GGA-PBEsol run on Au12Ge in Im-3, (001) surface, 11.5 Å film finished: specific surface energy = 1.02 J m-2
HSE run on Pt2LaB2C in No. 139, (1 0 0) face, film thickness 5.8 Å (remark: doubtful: it includes the strain energy of another functional's geometry) finished: specific surface energy = 1.89 J m-2
r²SCAN run on ordered Mg0.25Zn0.75S in No. 8, (0 1 0) face, film thickness 9.6 Å finished: specific surface energy = 0.52 J m-2
HSE run on magnesium silver aluminum selenide Mg2AgAlSe4 in No. 121, (1 0 0) face, film thickness 14.9 Å finished: specific surface energy = 0.70 J m-2
HSE12 run on cerium titanium oxide CeTi2O6 in No. 162, (11-20) face, film thickness 5.1 Å (remark: doubtful: it includes the strain energy of another functional's geometry) finished: specific surface energy = 0.91 J m-2
PET-MAD-S 1.6 (machine-learned potential) run on intermetallic Nb5Mo4Ru in No. 123, (1 0 1) face, film thickness 12.5 Å finished: specific surface energy = 2.96 J m-2
HSE run on intermetallic Au2Sn in No. 139, (1 0 1) face, film thickness 17.0 Å (remark: doubtful: it includes the strain energy of another functional's geometry) finished: specific surface energy = 0.67 J m-2
r²SCAN run on intermetallic PdAu4In in No. 12, (1 0 0) face, film thickness 17.4 Å finished: specific surface energy = 1.03 J m-2
MS2 run on NiAs-type MgSe, (10-10) face, film thickness 10.0 Å (remark: doubtful: it includes the strain energy of another functional's geometry) finished: specific surface energy = 0.68 J m-2
GGA-PBEsol run on Ir2Ni in Immm, (010) surface, 12.9 Å film finished: specific surface energy = 3.10 J m-2
vdW-DF-cx run on TiIrAl2 in I-4m2, (100) surface, 7.8 Å film (remark: doubtful: it includes the strain energy of another functional's geometry) finished: specific surface energy = 2.22 J m-2
LDA run on SrMg2As2 in P-3m1, (11-20) surface, 17.6 Å film (remark: doubtful: it includes the strain energy of another functional's geometry) finished: specific surface energy = 0.90 J m-2